{"compound": "ZrRuPdGa", "space_group": "I-4m2", "method": "DFT (PBEsol)", "intrinsic resistivity at 300 K [micro-ohm cm]": 16}
{"compound": "TiTaNb2Mo4", "space_group": "R-3m", "system": "on the lattice of TiTaW2Mo4", "method": "r2SCAN meta-GGA", "intrinsic resistivity at 300 K [micro-ohm cm]": 11}
{"compound": "MgYPt2Si2 (magnesium yttrium platinum silicide)", "space_group": "P-3m1, trigonal", "method": "r2SCAN meta-GGA", "intrinsic resistivity at 300 K [micro-ohm cm]": 21}
{"compound": "Sr5Mg intermetallic", "space_group": "P4/mmm, tetragonal", "method": "DFT (PBEsol)", "remark": "doubtful", "intrinsic resistivity at 300 K [micro-ohm cm]": 53}
{"compound": "SrPtGa intermetallic", "space_group": "P-6m2, hexagonal", "method": "DFT (PBEsol)", "intrinsic resistivity at 300 K [micro-ohm cm]": 23}
{"compound": "W2IrRh intermetallic", "space_group": "I4/mmm, tetragonal", "method": "r2SCAN meta-GGA", "intrinsic resistivity at 300 K [micro-ohm cm]": 8}
{"compound": "Pt2Cu3Al3", "space_group": "P-62m", "system": "on the lattice of Ni2Cu3Al3", "method": "r2SCAN meta-GGA", "intrinsic resistivity at 300 K [micro-ohm cm]": 9}
{"compound": "Hf4AlC2Te", "space_group": "P-6m2, hexagonal", "method": "DFT (PBEsol)", "intrinsic resistivity at 300 K [micro-ohm cm]": 17}
{"compound": "IrRh2 intermetallic", "space_group": "Immm, orthorhombic", "method": "r2SCAN meta-GGA", "intrinsic resistivity at 300 K [micro-ohm cm]": 7}
{"compound": "In3Sb2 (indium antimonide)", "space_group": "P-3m1, trigonal", "method": "r2SCAN meta-GGA", "remark": "doubtful", "intrinsic resistivity at 300 K [micro-ohm cm]": 59}
{"compound": "SrSn intermetallic", "space_group": "Cmcm, orthorhombic", "method": "DFT (PBEsol)", "intrinsic resistivity at 300 K [micro-ohm cm]": 42}
{"compound": "Sc3ZrAs2 (scandium zirconium arsenide)", "space_group": "P-4m2, tetragonal", "system": "constrained to the Sc3ZrSb2 lattice", "method": "DFT (PBEsol)", "intrinsic resistivity at 300 K [micro-ohm cm]": 70}
{"compound": "LaRuNi intermetallic", "space_group": "Imma, orthorhombic", "method": "DFT (PBEsol)", "intrinsic resistivity at 300 K [micro-ohm cm]": 34}
{"compound": "In2GaNSb2", "space_group": "P3m1", "system": "-1.5% biaxial strain in the (11-20) plane", "method": "DFT (PBEsol)", "remark": "doubtful", "intrinsic resistivity at 300 K [micro-ohm cm]": 139}
{"compound": "ordered Mg0.5Cd0.5Ag", "space_group": "Fm-3m, cubic", "method": "r2SCAN meta-GGA", "intrinsic resistivity at 300 K [micro-ohm cm]": 4}
{"compound": "Zr2HfC3 (zirconium hafnium carbide)", "space_group": "Immm, orthorhombic", "method": "DFT (PBEsol)", "intrinsic resistivity at 300 K [micro-ohm cm]": 16}